Simulation summary

thermal ALD of W on W(110) using WOF4 and Al(CH3)3, doses: 10 Pa for 2 s then 100 Pa for 10 s, with 5 s purges; a mean-field microkinetic model on optB88-vdW//rev-vdW-DF2 (worse than guessing on published processes) (remark: this model missed its lab check; saturation is unsure, as dense layers rebuild the surface; no growth of W, with solid C favoured; that may be false, as this functional puts deposition too far uphill; the outcome rests on a by-product's vapour pressure, which is very unsure); net growth per cycle of tungsten at a deposition temperature of 200 °C 0.00 atoms/nm²